{"formula": "free-standing ZrO2 slab (parent phase: polar orthorhombic Pca21, orientation: (011), cation layers: 8)", "case": "polar axis [001], H2O-covered surfaces (2 H2O/38 Å² each)", "xc": "r²SCAN+rVV10", "remark": "not checked against measurements", "energy of the crystal that it was cut from relative to the bulk monoclinic (P21/c) phase [meV per cation]": 34.8}
{"formula": "a free-standing (111) film of 5 cation layers cut from polar orthorhombic (Pca21) HfO2", "case": "polar axis c, 1×2 cell, with 3 × (F⁻ added on the positive face and O replaced by F on the negative face) per 90 Å² cell", "xc": "r²SCAN+rVV10", "remark": "not checked against measurements", "energy of the crystal that it was cut from relative to the bulk monoclinic (P21/c) phase [meV per cation]": 44.8, "vacuum level at the polarization's positive face minus that at its negative face [eV]": 0.72, "change in ionisation energy from the bare film (from the bulk band edge, mean of both faces) [eV]": -0.40}
{"formula": "free-standing Hf0.5Zr0.5O2 slab (parent phase: polar orthorhombic Pca21, orientation: (011), cation layers: 8)", "case": "c as the polar axis, Hf layers alternating with Zr layers, each surface carrying 1 adsorbed HCl per 37 Å²", "xc": "r²SCAN+rVV10", "remark": "not checked against measurements", "energy of the crystal that it was cut from relative to the bulk monoclinic (P21/c) phase [meV per cation]": 38.7}